Computed values

| crystal | symmetry | method | volume [Å³/atom] |
|---|---|---|---|
| Sm2MnRu2RhSi4 | C222, no. 21 | r2SCAN meta-GGA | 16.8 |